Simulation summary

| Crystal | Case | Method | Closest bonding distance of adsorbate C to surface Si [Å] | Largest change in C-C bond length on adsorption [Å] | Largest Δd(C-H) on adsorption [Å] |
|---|---|---|---|---|---|
| aniline adsorbed on bare Si(111), with adatoms and rest atoms (2×2) | associative (non-dissociative) adsorption at 0.65 nm⁻² | r²SCAN+rVV10 | 2.01 | 0.101 | 0.013 |